Calculations on the (100) surface of WMo2Al8 (C2/m) (13.5 Å film) with r2SCAN yield an avg. NN distance r_NN of 2.617 Å, a z_max − z_min of the slab's atomic positions of 12.95 Å and a shortest interatomic distance of 2.538 Å.

Calculations on a (010)-oriented surface of SnGeBi2Se5 (Cm, #8) (d_slab = 11.6 Å) with rSCAN yield a calculated band gap of 1.16 eV.

Calculations on HfNiSi2 (P4/nmm, #129) with PBEsol yield a lowest zone-center optical phonon frequency (negative if imaginary) of 110.4 1/cm.

Calculations on a neutral zirconium vacancy (V_Zr) (next to 2 C and 4 N) in ZrNbCN (Pmm2, #25) (calculated in a cell of 32 atoms) with r2SCAN yield a mean radial shift ⟨Δr⟩ of the defect's first neighbours (negative if inward) of 0.044 Å and a maximum host-atom displacement of 0.155 Å.